First-principles data

compound & space group & system & functional & result \\
\hline
NbTi₄N₅ & C2/m & under uniaxial strain of -1% in the [100] direction & DFT (PBE) & longest distance from Nb to its first shell of neighbours 2.186 Å; mean transverse strain 0.282 % \\
ScInGa2O6 & P-3m1 & -2% biaxial strain in the (10-10) plane & mBJ & computed band gap 4.29 eV \\